Computed values

Formula	Case	Functional	Remark	Result
organosilica glass (SiCOH) with Si:CH3 = 3:2 (model composition Si27C18O45H54)	reaction Si-O + HF → Si-F + H-O of one molecule with one Si-O bond, single typical site: bond length 1.61 Å, Si under attack with 4 O neighbors, departing O with 2 Si neighbors and a bond angle of 145°	transition-state theory on r2SCAN+rVV10	not checked against measurements; the glass is a bond-switching model; the highest of 2 saddles; no tunnelling or back reaction	log₁₀(k0/s⁻¹) at 900 °C, with the zero-point term absorbed into the prefactor k0 11.7
hydrogenated amorphous silicon carbide (SiC:H) with 42% H (modelled as Si40C44H60)	reaction Si-CH3 + HCl → Si-Cl + CH4 of one molecule with one Si-CH3 bond, at one 1.88 Å bond picked for a low transition state and as typical, with the attacked Si bonded to 4 C, and the leaving C to 3 H and 1 Si at angles of 106°, 108° and 120° to the bond	transition-state theory on r2SCAN+rVV10	not checked against measurements; the glass is a bond-switching model; a higher saddle may lie on the way; no tunnelling or back reaction	log₁₀(k0/s⁻¹) at 25 °C, with the zero-point term absorbed into the prefactor k0 13.5; lg k at 400 °C (rate constant k in s⁻¹, reactant molecule already beside the bond) 6.5; log10 of the reaction rate per bond in s⁻¹ at 400 °C, in equilibrium with the gas at 1 bar -3.7; log₁₀(k0/s⁻¹) at 400 °C, with the zero-point term absorbed into the prefactor k0 13.1; lg k at 900 °C (rate constant k in s⁻¹, reactant molecule already beside the bond) 9.2; log10 of the reaction rate per bond in s⁻¹ at 900 °C, in equilibrium with the gas at 1 bar 0.2